Simulation summary

formula  space group  method  result
ErCu3O2(SeO3)2Cl  Pmmn  r²SCAN shifted to the HSE06 gap  RI at 589 nm (along a) 2.02; RI at 589 nm (along b) 2.01; refractive index n in the crystallographic c direction at λ = 589 nm 1.95
MnSb4O6Cl2  P2_12_12_1  r²SCAN+U shifted to the HSE06 gap  RI at 589 nm (along a) 2.22; RI at 589 nm (along b) 2.15; refractive index n in the crystallographic c direction at λ = 589 nm 2.16
CsAlW2O8  P-3m1  r²SCAN shifted to the HSE06 gap  ordinary refractive index at 589 nm 1.75; refractive index n in the crystallographic c direction at λ = 589 nm 1.79
Cs2RbSn2F7  C2/m  r²SCAN shifted to the HSE06 gap  refractive index at 589 nm for light polarized at 3° to a 1.62; RI at 589 nm (along b) 1.67; refractive index approximately perpendicular to (001) at a wavelength of 589 nm 1.67
Rb4MnSbCl12  P4/mmm  r²SCAN+U+rVV10 shifted to the HSE06 gap  ordinary refractive index at 589 nm 1.94; refractive index n in the crystallographic c direction at λ = 589 nm 1.96
TlY3O6  R-3  r²SCAN shifted to the HSE06 gap  ordinary refractive index at 589 nm 2.04; refractive index n in the crystallographic c direction at λ = 589 nm 2.02
BaTiNiAs2  I-4m2  r²SCAN shifted to the HSE06 gap  ordinary refractive index at 589 nm 3.64; refractive index n in the crystallographic c direction at λ = 589 nm 3.54
C22H20Mn2N4O12P2  P-1  r²SCAN+rVV10 shifted to the HSE06 gap  refractive index at 589 nm for light polarized at 29° to a 1.54; refractive index n for 589 nm light polarised at 30° to the c axis 1.75; 589 nm refractive index along an indicatrix axis inclined at 50° to b 1.90